formula; space group; theory; Y–neighbour distance averaged over the 12 closest atoms [Å]
Y3ScPd8Cu4; Immm; r²SCAN; 2.880